Zr3NiLiCuAl3 in P-62c (at 3 GPa) was studied in r2SCAN meta-GGA, where its change in volume equals -2.428 %.

Ru3Co2Al5 in R-3m, no. 166 (P = 6 GPa) was studied in r2SCAN meta-GGA, where its change in volume equals -2.653 %.

Within r2SCAN meta-GGA, WPt5 in P4/mmm, no. 123 (P = 4 GPa) is found to have a change in volume of -1.389 %.

Mo2IrO6 in P-3m1, no. 164 (P = 7.5 GPa) was studied in r2SCAN meta-GGA (remark: not the ground state), where its change in volume equals -2.380 %.

Fr2NiH4 in I4/mmm (at 3 GPa) was studied in HSE06 hybrid DFT, where its change in volume equals -16.07 %.

PtNi2Ga in I-4m2 (at 5 GPa) was studied in r2SCAN meta-GGA, where its change in volume equals -2.186 %.

Within r2SCAN meta-GGA, In2Ga2PSb3 in P3m1 (at 4 GPa) is found to have a change in volume of -6.599 %.

Sn9Si7 in P3m1 (at 2 GPa) was studied in r2SCAN meta-GGA, where its change in volume equals -3.255 %.